{"formula": "VTaO4", "sg": "P-4m2", "xc": "r²SCAN", "remark": "doubtful", "average electron effective mass [m₀]": 0.76}
{"formula": "Hf2ZrS6", "sg": "C2/m", "case": "-0.5% isotropic strain within the (001) plane", "xc": "PBE+D3(BJ)", "remark": "doubtful", "average electron effective mass [m₀]": 0.55}
{"formula": "alpha-PbO2-type MgH2", "case": "-1% isotropic strain within the (001) plane", "xc": "TPSS", "average electron effective mass [m₀]": 0.54}
{"formula": "KNaNb2O6", "sg": "R3", "xc": "r²SCAN", "average electron effective mass [m₀]": 0.80}